Formula & Space group & Case & Functional & Atomic volume [Å³/atom] \\
\hline
Cs2Pd3Se4 & Fmmm, #69 & - & HSEsol & 28.5 \\
PtWSe3 & P3 & - & r2SCAN+rVV10 & 21.1 \\
BiGa3O6 & Pbcm, #57 & no spin & r2SCAN+U+rVV10 & 10.8 \\
SrCuCrF6 & P2_1, #4 & - & r2SCAN+U & 13.1 \\
ordered CaTe0.2S0.8 & R-3m, #166 & - & r2SCAN+rVV10 & 24.5 \\
Cu2MoTe5 & P-1, #2 & - & r2SCAN+rVV10 & 26.8 \\
In8C & Fm-3m & - & DFT (r2SCAN) & 24.2 \\
AgZrNSe & Pmmn, #59 & - & DFT (r2SCAN) & 18.0 \\
CuGa2Si2N5 & P1, #1 & - & DFT (r2SCAN) & 10.3 \\
MgZnNiPtS4 & Pc, #7 & - & r2SCAN+rVV10 & 17.5 \\
Ag4ZnS3 & P2_1, #4 & - & r2SCAN+rVV10 & 18.8 \\
Ti3TaFe2Ru6Ge4 & R-3m, #166 & - & DFT (r2SCAN) & 13.7 \\
Al2HfN3 & P-3m1, #164 & - & DFT (r2SCAN) & 9.4 \\
FeMoF6 & C2/m & - & r2SCAN+U & 15.8 \\
Sr2CoRuO6 & C2/m, #12 & - & r2SCAN+U & 12.0 \\
ScNi2Al2Si & Cmmm, #65 & no spin & DFT (r2SCAN) & 14.4 \\